{"compound": "In5As3S3", "space_group": "Pmm2", "system": "+3.6% biaxial strain in the (010) plane, other dimensions held", "method": "PBE0", "theoretical band gap [eV]": 1.5}
{"compound": "Pd2Au5AgHg", "space_group": "P-1, No. 2", "system": "P-1-type order, 0% pairs of dissimilar atoms", "method": "r²SCAN-L", "theoretical band gap [eV]": 0.0}
{"compound": "Hf3Zr6Ti3Fe2Se4", "space_group": "P31m, No. 157", "system": "at 1.5 GPa", "method": "PBEsol+DMFT", "theoretical band gap [eV]": 0.0}
{"compound": "C11H7N", "space_group": "P21, No. 4", "method": "SCC-DFTB+LJ (tight binding)", "theoretical band gap [eV]": 3.1}
{"compound": "CdHg3Mg4S2Se6", "space_group": "Cm, No. 8", "system": "ε = +2% along [010], all other strain components zero", "method": "N12-SX", "theoretical band gap [eV]": 1.1}
{"compound": "BaAsO3", "space_group": "Fm-3m, No. 225", "method": "GGA-PBEsol", "theoretical band gap [eV]": 0.3}
{"compound": "Ta2MoS5Se", "space_group": "Cm", "system": "+3% shear strain between [100] and [010]", "method": "DFT-LDA", "theoretical band gap [eV]": 0.0}
{"compound": "Ag13In3", "space_group": "Amm2, No. 38", "system": "ε_[100] = +2%, uniaxial", "method": "HSE", "theoretical band gap [eV]": 0.0}
{"compound": "CoPtPd2", "space_group": "I-4m2, No. 119", "system": "at the lattice parameters of CoPtNi2", "method": "HSE", "theoretical band gap [eV]": 0.0}
{"compound": "TaNbN2", "space_group": "Pmm2, No. 25", "system": "Pmm2-type order, 25% pairs of dissimilar atoms", "method": "GGA-PBEsol", "theoretical band gap [eV]": 0.0}
{"compound": "HfZrMo2N4", "space_group": "R3m, No. 160", "method": "r²SCAN", "theoretical band gap [eV]": 0.0}
{"compound": "FeRu6Zn", "space_group": "P4/mmm, No. 123", "method": "r²SCAN", "theoretical band gap [eV]": 0.0}
{"compound": "SrMnSb2", "space_group": "P4/nmm, No. 129", "method": "DFT-LDA", "theoretical band gap [eV]": 0.0}
{"compound": "Ge3SiC2", "space_group": "Cm, No. 8", "method": "HSE", "theoretical band gap [eV]": 0.0}
{"compound": "C10H4N2S2", "space_group": "P-1", "system": "+0.5% biaxial strain in the (010) plane", "method": "DD-r²SCANH", "theoretical band gap [eV]": 3.7}
{"compound": "InNi3Sn3", "space_group": "Cm, No. 8", "method": "HSE", "theoretical band gap [eV]": 0.0}